Calculated properties

formula	system	theory	remark	isotropic ¹⁴N hyperfine coupling a [MHz]	axial ¹⁴N hyperfine coupling b (A∥ = a + 2b) [MHz]	quadrupole coupling eQVzz/h of ¹⁴N [MHz]	net spin on the atom (in its Voronoi cell) [electrons]
wurtzite gallium nitride	Mn_{Ga}–V_{Ga} pair, charge 0, spin 5/2, about Cs symmetry, nucleus: N with 1 Mn at 1.72 Å and 2 Ga at 1.95 Å, 1.72 Å from the atom with the most spin	DD-PBE0 on HSE06 geometries	may be spin-contaminated	-4.15	-1.74	-1.07	-0.249